Computed values

We ran ωB97X-D3(BJ) on gaseous CrCp(CO)2(NO)⁺ (doublet, cation of: dicarbonyl(cyclopentadienyl)(nitrosyl)chromium) and found that its length of the shortest bond between central Cr and ligand C is 2.023 angstrom, its center-to-ligand d_max(Cr–C) is 2.207 angstrom, its interatomic distance d(Cr-N) is 1.713 angstrom, its C-Cr-C bond angle is 95 °, its carbon–chromium–cyclopentadienyl angle is 121 ° and its θ_min(C–Cr–N) is 94 °.